We ran TASK on r²SCAN geometries on GaP (F-43m) at a substitutional O doping level of 7.7×10²⁰ cm⁻³ (P-site dopant fraction x = 3.12%) (periodic dopants in the neutral charge state, lattice vectors of the r2SCAN-relaxed undoped host, spin-orbit effects omitted) (remark: not checked against measurements) and found that its calculated mean energy of the minority-spin impurity band in the gap (above the valence band edge) is 1.91 eV, its calculated bottom of the minority-spin impurity band in the gap (above the valence band edge) is 1.46 eV, its calculated top of the minority-spin impurity band in the gap (above the valence band edge) is 2.04 eV, its filling of the minority-spin impurity band in the gap is 7 %, its share on O of the minority-spin impurity band in the gap is 8 % and its share on O's neighbors of the minority-spin impurity band in the gap is 37 %.